Calculated properties

Zr$_{4}$C$_{3}$N in #65 by HSE => density of states within about 0.2 eV of the Fermi energy 0.146 states/eV per atom
copper aluminum ditelluride in #160 by GGA-PBEsol => density of states within about 0.2 eV of the Fermi energy 0.095 states/eV per atom
Nb$_{5}$W$_{3}$ in #123 by vdW-DF-cx => density of states within about 0.2 eV of the Fermi energy 0.863 states/eV per atom
NiAu4Ag in P4/mmm, +4.5% shear strain between [100] and [001] by HSE => density of states within about 0.2 eV of the Fermi energy 0.316 states/eV per atom, energy difference ΔE with respect to the unstrained lattice 3.750 meV atom⁻¹, shear stress σ$_{s}$ 2.038 GPa
Pt$_{5}$SnSi in #123 by GGA-PBEsol => density of states within about 0.2 eV of the Fermi energy 0.153 states/eV per atom
Pt$_{2}$AuZn in #25 by HSE12 => density of states within about 0.2 eV of the Fermi energy 0.267 states/eV per atom, mean carrier speed at the Fermi energy 9.900 10⁵ m/s
ErFe2Si2 in #139, under biaxial strain of -2% in the (001) plane by WC (remark: doubtful) => density of states within about 0.2 eV of the Fermi energy 4.153 states/eV per atom
Hf$_{2}$GaC in #166, -0.75% uniaxial strain parallel to [11$\bar{2}$0] by HISS => density of states within about 0.2 eV of the Fermi energy 0.218 states/eV per atom, mean carrier speed at the Fermi energy 6.900 10⁵ m/s, energy difference ΔE with respect to the unstrained lattice 0.801 meV atom⁻¹, applied uniaxial stress (σ > 0 for tension) -2.117 GPa
MgZnSi in #189 by r2SCAN-L => density of states within about 0.2 eV of the Fermi energy 0.281 states/eV per atom
PdLiIn$_{2}$ in #225 by OFR2 => density of states within about 0.2 eV of the Fermi energy 0.261 states/eV per atom, mean carrier speed at the Fermi energy 10.51 10⁵ m/s
TaZn$_{3}$ in #221 by GGA-PBEsol => density of states within about 0.2 eV of the Fermi energy 0.312 states/eV per atom, mean carrier speed at the Fermi energy 5.976 10⁵ m/s, intraband plasma frequency ω$_{p}$ (isotropic average) 4.796 eV, directionally averaged resistivity–mean free path product 14.77 10⁻¹⁶ Ω m²
LaScAsTe in #160 by HISS => density of states within about 0.2 eV of the Fermi energy 0.567 states/eV per atom, mean carrier speed at the Fermi energy 3.508 10⁵ m/s
Ti$_{4}$Mo$_{3}$Pt in #47 by DFT-LDA => density of states within about 0.2 eV of the Fermi energy 1.060 states/eV per atom
TiNi$_{4}$Cu in #216, constrained to the ScNi$_{4}$Cu lattice by HSE (remark: doubtful) => density of states within about 0.2 eV of the Fermi energy 0.425 states/eV per atom
Cu3Te2 in P4mm by r²SCAN => density of states within about 0.2 eV of the Fermi energy 0.397 states/eV per atom, intraband plasma frequency ω$_{p}$ (isotropic average) 3.747 eV, bare in-plane plasma frequency ω$_{p}$,ab 4.120 eV, intraband plasma frequency ω$_{p}$ (E ∥ c) 2.859 eV, directionally averaged resistivity–mean free path product 20.83 10⁻¹⁶ Ω m², ρ$_{0λ}$ within the basal plane 17.97 10⁻¹⁶ Ω m²
Ti4O5 in I4/m by TM => density of states within about 0.2 eV of the Fermi energy 0.463 states/eV per atom
La$_{2}$YGa in #123, constrained to the La$_{2}$YSn lattice by r²SCAN (remark: doubtful) => density of states within about 0.2 eV of the Fermi energy 0.978 states/eV per atom
WReS$_{3}$Se in #156 by r2SCAN+D3(BJ) => density of states within about 0.2 eV of the Fermi energy 0.468 states/eV per atom
Ti$_{2}$Ru$_{3}$IrAl$_{2}$ in #123 by HSE => density of states within about 0.2 eV of the Fermi energy 0.225 states/eV per atom
Ca$_{2}$AgAl$_{7}$ in #99 by GGA-PBEsol => density of states within about 0.2 eV of the Fermi energy 0.226 states/eV per atom, shear modulus (VRH average) 41.78 GPa, VRH-averaged elastic modulus E 103.6 GPa, single-crystal elastic constant C11 102.4 GPa, single-crystal elastic constant C12 49.54 GPa, single-crystal elastic constant C13 36.75 GPa
SrAgLiSi$_{2}$ in #119, constrained to the SrAgCuSi$_{2}$ lattice by DFT-LDA => density of states within about 0.2 eV of the Fermi energy 0.341 states/eV per atom
TaRuO$_{4}$ in #65 by mBEEF => density of states within about 0.2 eV of the Fermi energy 0.288 states/eV per atom, near-E$_{F}$ spin polarization -77.21 %, largest local magnetic moment (spin contribution) 0.842 μ_B
NbCo$_{2}$Cu in #225 by GGA-PBEsol => density of states within about 0.2 eV of the Fermi energy 0.379 states/eV per atom, mean carrier speed at the Fermi energy 3.481 10⁵ m/s, shear modulus (VRH average) 57.56 GPa, VRH-averaged elastic modulus E 159.5 GPa, single-crystal elastic constant C11 250.8 GPa, single-crystal elastic constant C12 223.6 GPa
NiBi2 in C2/m, at 0.5 GPa by WC => density of states within about 0.2 eV of the Fermi energy 0.456 states/eV per atom